DFT results

## BaBi2O6 (space group Fddd)
HSE06 results
atomic volume: 17 Å^3/atom

## orthorhombic RbAuCdS2 (space group Pcca, orthorhombic), (001) surface, d_slab = 13.9 Å
vdW-DF3-opt1 results
E_vac − E_VBM: 3.8 eV

## tetragonal YAgIn5 (space group P4/mmm, tetragonal)
LDA results
density of states within about 0.4 eV of the Fermi energy: 0.432 states/eV per atom

## monoclinic BaYCuSe3 (space group P21/m, monoclinic)
PBEsol results
E_f: -1.6 eV atom⁻¹

## tetragonal Sr2PtZn7 (space group P-4m2, tetragonal), neutral vacant zinc site (site 5 of 5), supercell of 30 atoms
r2SCAN+SOC results
density of states within about 0.4 eV of the Fermi energy: 0.429 states/eV per atom

## monoclinic Fr3Cu2AgSb2 (space group C2/m, monoclinic)
PBEsol results
electron effective mass m*: 0.31 m_0

## trigonal ordered Ta0.5Nb0.5W2 (space group P-3m1, trigonal)
PBEsol results
density of states within about 0.2 eV of the Fermi energy: 0.426 states/eV per atom
Voigt–Reuss–Hill shear modulus: 120.9 GPa
Young's modulus (Voigt–Reuss–Hill average): 317.1 GPa
elastic constant C11: 435.3 GPa
elastic constant C12: 195.7 GPa
elastic constant C13: 208.6 GPa

## Ti5Ge (space group Cmmm), (100) surface, 3.9 Å film
HISS results
density of states within about 0.2 eV of the Fermi energy: 0.628 states/eV per atom

## orthorhombic Al2BP3 (space group Imm2, orthorhombic), (100) surface, d_slab = 5.4 Å
HSE06 results
surface energy: 1.1 J m⁻²

## trigonal Nb2CuCS2 (space group P3m1, trigonal)
PBEsol+DMFT results
largest persistent d-electron local moment in the paramagnet: 0.074 μB
maximum equal-time d-shell moment: 1.673 μB
quasiparticle mass enhancement 1/Z: 1.064

## KBi2SbO6 (space group R3), neutral K vacancy, 40-atom cell
DD-r2SCANH results
computed maximum bandgap in the neighbourhood of the Fermi energy: 2.527 eV
computed gap between the highest occupied and lowest unoccupied levels: 1.735 eV
net magnetic moment of the simulation cell (spin only): 1 μB
maximum site-projected spin moment: 0.182 μB

## orthorhombic chromium thiochloride (space group Pmmn, orthorhombic), neutral copper in an interstitial position, supercell of 24 atoms
r2SCAN+rVV10 results
largest atomic shift in the host crystal: 0.085 Å

## rhombohedral MnFeNi2 (space group R3m, rhombohedral), (11-20) surface, d_slab = 6.1 Å
r²SCAN results
remark: doubtful
surface energy: 2.0 J m⁻²

## MnAsS4, neutral sulfur-on-arsenic antisite defect in a sheet, supercell of 36 atoms
LDA results
density of states within about 0.4 eV of the Fermi energy: 0.316 states/eV per atom
spin polarisation near the Fermi level: -36.58 %
net magnetic moment of the simulation cell (spin only): 12.9 μB
maximum site-projected spin moment: 2.421 μB

## monoclinic HgIrCl6 (space group C2, monoclinic), 2D form, 2 layers thick
rev-vdW-DF2 results
work function φ: 7.0 eV

## Ag4Cu, thin (001)-oriented layer, thickness ≈ 11 Å, indexed as {103} in the underlying tetragonal cell
HISS results
work function φ: 4.1 eV

## Ti4RuFe3 (space group P4/mmm)
r²SCAN results
E_f: -0.4 eV atom⁻¹

## Ir5CoAl4, thin (110)-oriented layer, about 8 Å thick, with rhodium in place of the outermost cobalt
PBEsol results
density of states within about 0.2 eV of the Fermi energy: 0.733 states/eV per atom
spin polarisation near the Fermi level: -7.49 %
maximum site-projected spin moment: 1.881 μB

## tetragonal Ni5Cu2Ga (space group I4/mmm, tetragonal), neutral vacant gallium site, supercell of 32 atoms
PBEsol results
density of states within about 0.4 eV of the Fermi energy: 1.135 states/eV per atom
spin polarisation near the Fermi level: -30.68 %
net magnetic moment of the simulation cell (spin only): 6.351 μB
maximum site-projected spin moment: 0.444 μB

## Sc6Sn2O (space group P-3m1), (0001) surface, 5.1 Å film
r²SCAN results
mean nearest-neighbour distance: 2.439 Å
slab thickness between the outermost nuclei: 2.718 Å
shortest nearest-neighbor distance: 2.231 Å

## MgZr3Ir2NiAl2 (space group Amm2)
HISS results
density of states within about 0.4 eV of the Fermi energy: 0.502 states/eV per atom

## monoclinic Fe3Pt6Mn2Ni (space group C2/m, monoclinic)
MACE-MPA-0 (machine-learned potential) results
remark: not the ground state
shear sound speed (polycrystalline): 2.274 km/s
elastic Debye temperature θ_D: 313.2 K

## trigonal SrRh2O6 (space group P-31m, trigonal), neutral vacant oxygen site, supercell of 27 atoms
r²SCAN results
largest atomic shift in the host crystal: 0.253 Å

## BaCaCuAl (space group R3m), Ni substituting for Al, 1 in 7
LDA results
remark: doubtful: it includes the strain energy of another functional's geometry
substitutional energy: 0.4 eV

## monoclinic AgGeSiP3 (space group Cm, monoclinic), germanium-site iron, x_Fe = 16.7%
r²SCAN results
density of states within about 0.4 eV of the Fermi energy: 0.143 states/eV per atom
spin polarisation near the Fermi level: -8.86 %
net magnetic moment of the simulation cell (spin only): 3.323 μB
maximum site-projected spin moment: 2.899 μB

## rhombohedral tantalum(IV) sulfide (space group R-3m, rhombohedral), sulfur-site bromine (site 2 of 2), site fraction 1/16
HSE06+D3(BJ) results
substitutional energy: 0.4 eV

## tetragonal RhCu3 (space group I4/mmm, tetragonal), copper-site iron (site 1 of 2), site fraction 1/24
r2SCAN+rVV10 results
substitutional energy: -0.1 eV

## Ag2GeTe3 (space group Cm), neutral Te-on-Ge antisite, 30-atom cell, from the pure elements
r²SCAN results
remark: doubtful: it includes the strain energy of another functional's geometry
ΔE_f: 0.9 eV

## orthorhombic gallium(II) oxide (space group Immm, orthorhombic), (100) surface, d_slab = 9.8 Å
HSE06 results
E_vac − E_VBM: 5.2 eV

## monoclinic TaWS2Se2 (space group Cm, monoclinic), 2D form, 3 layers thick
optB88-vdW results
remark: doubtful
work function φ: 6.0 eV

## monoclinic Cd2HgS3 (space group Cm, monoclinic)
HSE06 results
computed maximum bandgap in the neighbourhood of the Fermi energy: 1.606 eV
computed gap between the highest occupied and lowest unoccupied levels: 1.606 eV

## tetragonal MnPd4 (space group I4/m, tetragonal), (001) surface, d_slab = 7.8 Å
HLE17 results
remark: not the ground state
density of states within about 0.2 eV of the Fermi energy: 0.541 states/eV per atom
spin polarisation near the Fermi level: -19.62 %
maximum site-projected spin moment: 4.431 μB